potassium yttrium uranium sulfide K3Y2US6 (C2/m, monoclinic) / r2SCAN+rVV10 / formation energy: -2.06 eV per atom